ordered WGe0.5Si1.5 (space group Amm2, no. 38), (010) facet, 9.2 Å film / rSCAN (remark: doubtful) / density of states within about 0.2 eV of the Fermi level: 0.454 states/eV per atom
rocksalt yttrium nitride (space group Fm-3m, no. 225), (110) facet, 10.3 Å film / SCAN / ionization potential: 3.0 eV
silver copper sulfide (space group Cmcm, no. 63), (100) facet, 7.8 Å film / GGA-PBEsol / electron affinity: 4.1 eV
MgZnV2F10 (space group C2, no. 5) / HSE / largest spin moment on one atom: 1.512 μB